Formula, System, Method, Remark, Result
Cl-for-N substitution in the TiN(001)/a-HfO₂/TiN(001) stack (excess O: 5.2 nm⁻²), "electrode plane in contact with the oxide, interface 1, first shell of 1 Hf + 5 Ti, defect coverage 8.6×10¹³ cm⁻²", r2SCAN meta-GGA, one site in one model; includes another atom's leaving its site; not checked against measurements, "formation energy at the Fermi energy of the electrode, using Cl₂ and N₂ molecules as chemical potential references 0.88 eV"
Al on Ti's site in a stack of monoclinic ZrO2(010) between TiN(001) electrodes with 5.5 more O per nm², "1.0 Å from the electrode's outer plane at interface 1, at a site bonded to 5 N + 1 O, 9.2×10¹³ per cm²", r2SCAN meta-GGA, one site in one model; the defect moves or rebonds away from this site; not checked against measurements, "formation energy with EF pinned to the electrode's Fermi level, against fcc Al and hcp Ti 1.54 eV"
a Ti vacancy in a stack of orthorhombic Hf0.5Zr0.5O2 between TiN(111) electrodes with 5.6 more O per nm², "2.3 Å inside the electrode from interface 1, at a site bonded to 6 N, 6.3×10¹³ per cm²", DFT (PBEsol), one site in one model; not checked against measurements, formation energy at the electrode's Fermi level (against hcp Ti) 3.71 eV